With DFT (LDA), we obtain for SbBN2 in P-6m2 a density of states within about 0.2 eV of the Fermi energy of 0.438 states/eV per atom and a ⟨v_F⟩ of 4.507 10⁵ m/s.
Calculations on PdAu3 intermetallic in P-6m2 with r²SCAN+rVV10 yield a density of states within about 0.2 eV of the Fermi energy of 0.390 states/eV per atom, a ⟨v_F⟩ of 8.623 10⁵ m/s, a VRH shear modulus G of 32.13 GPa, an isotropic Young's modulus in the Voigt–Reuss–Hill (VRH) scheme of 90.66 GPa, an elastic modulus C11 of 235.5 GPa and an elastic modulus C12 of 165.8 GPa.
Calculations on titanium niobium germanide (TiNbGe2) in Cmmm (+3.6% shear strain between [010] and [001]) with LAK yield a density of states within about 0.2 eV of the Fermi energy of 0.421 states/eV per atom.
With DFT-PBE, we obtain for Zr2Ag in I4/mmm (at 1.5 GPa) a density of states within about 0.2 eV of the Fermi energy of 0.663 states/eV per atom and a ⟨v_F⟩ of 4.104 10⁵ m/s.